Computed values

adsorbate-free Ir (111) facet, C atom (in C4H13NSi2; bonded to 3 H and Si; one of 4 alike) of reacted SiMe3(NHSiMe3) (split into C4H13NSi2 (on Ir) and 2 × CH3 (on Ir)), coverage 0.98 × 10¹⁴ cm⁻² | PBEsol ΔSCF on r2SCAN+rVV10 geometries (remark: its lab check passed, but had no case like this; other products may be lower; a charge-transfer final state, so the main line may lie higher) | core-level C 1s binding energy (from the Fermi level, calibrated to one measured line): 284.08 eV
(010)-oriented 180° domain boundary in polar orthorhombic ZrO2, space group Pca2_1, no reversal of the tetragonal pattern, polar layers displaced by half a cell, a strained +3% and b strained 0% in the plane normal to the polar axis | PBEsol (remark: not checked against measurements) | wall energy: 242.6 mJ/m² | barrier for the whole wall to move one step (with oxygen staying in its cation tetrahedron): 21.1 mJ/m² | change in polarization across the wall (with oxygen staying in its cation tetrahedron): 95.3 μC/cm²
bare (110) face of tungsten, reaction HfCp(NMe2)3 → C11H22HfN3* + H* (by C-H scission; HfCp(NMe2)3 = (cyclopentadienyl)tris(dimethylamido)hafnium) at a full inhibitor layer of trichloro(propyl)silane (bound by Si(nPr)Cl3 → SiC3H7* + 3 Cl*; 1.3 per nm²), less one molecule per cell,, in-plane cell area 1.48 nm², pressure of the gas 10 Pa | transition-state theory on rev-vdW-DF2//r2SCAN+rVV10 (remark: not checked against measurements; an unconfirmed saddle; the inhibitors move aside, over an unknown barrier; with estimated vibrations) | Arrhenius activation energy of the reaction from the adsorbed state (250 °C): 0.26 eV | log10 of the rate constant of the reaction from the adsorbed state in s⁻¹ (250 °C): 10.5 | log10 of the reverse rate constant in s⁻¹ (250 °C): 1.2 | log10 of the reaction probability per collision (250 °C): 0.0
one Mn atom on free-standing monolayer GaS with one S vacancy in the upper face, where it lands from above | r2SCAN+rVV10 | Bader charge of Mn: 0.41 e | Hirshfeld moment of Mn: 3.78 μB | net spin moment: 3 μB | shortest Mn-Ga distance: 2.49 Å